1. SiGe (space group F-43m) doped with 3.7×10²⁰ cm⁻³ Sb occupying 1.56% of the Si sublattice, ordered alloy, periodically repeated neutral dopants, lattice constants fixed at the undoped r2SCAN values, no SOC: LAK on r2SCAN geometries (remark: not checked against measurements) rigid-band Fermi level above the CBM of the pristine host at the same electron density 0.145 eV, DOS(EF) of the pristine host under equivalent rigid-band electron doping 3.9e+21 per eV per cm³
2. gas-phase reaction SiH3(NEt2) → SiH4 + EtN=CHMe: PBE0-D3(BJ) (remark: not checked against measurements) enthalpy of activation at 298 K (one step) 284.5 kJ/mol, one-step entropy change on activation at 298 K and 1 bar -7 J/(mol K)
3. Al(N(CH3)2)(C2H5)/γ-TiAl(110) (Al termination): rev-vdW-DF2 nearest-neighbour Al_ads–Ti_surf distance 2.71 Å, shortest Al(adsorbate)–Al(surface) bond length 2.79 Å, nearest-neighbour N_ads–Al_surf distance 2.00 Å, d(Al–C) in the adsorbate 2.00 Å, d_C–C of the adsorbed species 1.54 Å, d(Al–N) in the adsorbate 2.01 Å
4. dissociation of AsHCl2 into AsHCl and Cl in the gas phase: B2GP-PLYP-D3(BJ)//ωB97X-D3(BJ) (remark: not checked against measurements) bond dissociation energy (BDE) at 0 K 3.10 eV
5. amorphous WO3 with 4.1 OH per nm² (a model of tungsten's native oxide), reaction O-H* + MoO2Br2 → O-MoOBr2(OH)*, 1.46 nm² cell: r2SCAN+rVV10 (remark: this method missed its lab check on barriers; a lower path may exist; one patch of a glass that a learned potential made) barrier height measured from the adsorbed state 0.56 eV, transition-state level, with the zero of energy at the separated reactants -0.23 eV
6. the gas-phase reaction MoOBr3 → MoOBr2 + Br: ωB97M(2)//PBE0-D3(BJ) (remark: not checked against measurements) enthalpy change for the reaction at 298 K 271.5 kJ/mol
7. zirconium (P63/mmc), Sc substituting for Zr at the I2 intrinsic stacking fault on (0001): RPBE on r2SCAN geometries (remark: not checked against measurements) ΔE_seg (site adjacent to the fault plane, nearest position, negative = segregation favored) 0.088 eV, ΔE_seg (most favorable site near the fault, negative = segregation favored) 0.016 eV
8. anatase TiO2 with 4 Mg for Ti and 8 Ta for Ti in 12 formula units, lowest arrangement found, stress-free, space group P-1, the ideal anatase cell's axes a ≤ b, single domain at 0 K and fixed strain: DFT-LDA (remark: the same calculation in r2SCAN+rVV10 missed its lab check) large-signal permittivity along b over ±1 MV/cm 22.5, P(1 MV/cm) − P(0) along b 1.90 μC/cm2, b-axis energy storage density (ESD) at 1 MV/cm 0.95 J/cm³